* Ru4CuNi (P3m1): PET-OMat-S (machine-learned potential) (remark: without LO-TO splitting) highest-frequency Γ mode without LO–TO splitting 276 cm-1
* Re5Si (Cmmm), at the lattice parameters of Re5Ga: HSE06 hybrid DFT density of states N(E) averaged over approximately EF ± 0.2 eV 0.695 states/eV per atom
* Ru3AlCo3 (R3m): PET-OMat-S (machine-learned potential) (remark: not the ground state) B0 205 GPa
* V2WSiGe5 (P1), -1.2% uniaxial strain along [010]: HSE06 hybrid DFT computed band gap Eg 0.0 eV
* TaMoSi2C4 (P3m1), at 4 GPa: WC computed band gap Eg 0.0 eV
* YTi3N4 (P6_3/mmc), at the lattice parameters of YHf3N4: DFT (PBEsol) density of states N(E) averaged over approximately EF ± 0.4 eV 0.459 states/eV per atom, Hill-averaged shear modulus GH 104.4 GPa, Hill-averaged Young's modulus 244.8 GPa, elastic modulus C11 267.3 GPa, elastic modulus C12 61.63 GPa, elastic modulus C13 39.96 GPa
* Ti2C (P-3m1): DFT (PBEsol) cell volume per atom 13 A^3/atom
* Sc4ZrZn5 (P4/mmm): r2SCAN meta-GGA computed band gap Eg 0.0 eV
* ordered Cd0.125Hg0.375Zn0.5Te (P3m1): r2SCAN+rVV10 electron band mass 0.05 m₀
* Ta2CN (P-3m1): MACE-MPA-0 (machine-learned potential) cell volume per atom 11 A^3/atom
* IrCu11 (C2/m): PET-OMat-S (machine-learned potential) Hill-averaged shear modulus GH 51.74 GPa, Hill-averaged Young's modulus 139.7 GPa, VRH Poisson's ratio 0.349, longitudinal sound speed in the polycrystalline material 4.686 km/s, transverse elastic wave velocity in the polycrystal 2.254 km/s, θD from elastic constants 328.5 K
* Sn2Sb2Te5 (P-3m1): r2SCAN+rVV10 cell volume per atom 32 A^3/atom
* Co2AlCu (P4mm): PET-OMat-S (machine-learned potential) lowest optical phonon frequency at Γ (imaginary shown as negative) 167.3 cm-1
* C6H8N3S5Re (P-1): r2SCAN+rVV10 computed band gap Eg 1.7 eV
* Ca8Ir (Fm-3m): DFT-LDA (remark: doubtful: it includes the strain energy of another functional's geometry) enthalpy of formation -0.1 eV per atom
* Ga2Al4N3As3 (Cm), uniaxially strained by +2% along [010], zero transverse strain: r2SCAN meta-GGA density of states N(E) averaged over approximately EF ± 0.4 eV 0.064 states/eV per atom, energy relative to the unstrained structure 3.392 meV per atom, σ_uniaxial (tensile > 0) 3.466 GPa
* Fe5Si (P-3m1), (0001) plane strained biaxially by +1%: DFT (PBEsol) out-of-plane strain ε⊥ for the (0001) orientation -0.599 %
* Ca3Au2AgTl3 (P-62m): DFT (PBEsol) cell volume per atom 24 A^3/atom
* W2VSe6 (Cm): mBEEF (remark: doubtful: it includes the strain energy of another functional's geometry) enthalpy of formation -0.5 eV per atom
* YFe2Al2 (I4/mmm), spin-unpolarized: AM05 density of states N(E) averaged over approximately EF ± 0.4 eV 1.146 states/eV per atom
* Ni5Au (P4/mmm): r2SCAN meta-GGA B0 200 GPa
* C3H12AlN (R3m): rVV10 (remark: doubtful) hole conductivity effective mass (directional harmonic mean) 3.189 m₀
* Nb3BC3 (Imm2): r2SCAN+SOC density of states N(E) averaged over approximately EF ± 0.2 eV 0.356 states/eV per atom
* Co5PbGe (P4/mmm): HSE06 hybrid DFT (remark: doubtful: the cell isn't fully relaxed) density of states N(E) averaged over approximately EF ± 0.2 eV 0.383 states/eV per atom, spin polarisation near the Fermi level -33.80 %, highest spin magnetic moment among all atomic sites 2.240 Bohr magnetons
* Ba2ZrSnO6 (P4/mmm): WC cell volume per atom 14 A^3/atom
* Gd2MoO2 (I4/mmm), +2% uniaxial strain along [001], other dimensions held: DFT (PBEsol) magnetic moment per atom 3.6 μB/atom
* CrAu2Ni (I-4m2), on the lattice of CrPt2Ni: DFT (PBEsol) average distance from each atom to its closest neighbor 2.625 angstrom, mean distance between the gold site and the 12 closest atoms 2.653 angstrom
* Ti3TaMn4 (Pmmm): HSE06 hybrid DFT density of states N(E) averaged over approximately EF ± 0.4 eV 0.908 states/eV per atom
* Sc4AgNi2Zn (R-3m): SevenNet-0 (machine-learned potential) Hill-averaged shear modulus GH 15.62 GPa, Hill-averaged Young's modulus 43.99 GPa, elastic modulus C11 101.0 GPa, elastic modulus C12 68.54 GPa, elastic modulus C13 67.74 GPa, elastic modulus C33 104.7 GPa
* CoTiAl6 (P-6m2): EAM (force field) (remark: doubtful: it relaxed to a cell whose proportions differ from the given one's by over 8%) elastic modulus C11 -36.71 GPa, elastic modulus C12 184.8 GPa, elastic modulus C13 50.15 GPa, elastic modulus C33 142.6 GPa, elastic modulus C44 1.75 GPa
* Rh6FeCuGa8 (I4/mmm): MACE-MPA-0 (machine-learned potential) Hill-averaged shear modulus GH 52.65 GPa, Hill-averaged Young's modulus 142.4 GPa, elastic modulus C11 241.1 GPa, elastic modulus C12 105.4 GPa, elastic modulus C13 136.8 GPa, elastic modulus C33 203.3 GPa
* Au2CuSb (P4/mmm), on the lattice of Au2CuBi: HSE06 hybrid DFT mean Fermi speed 9.541 10⁵ m/s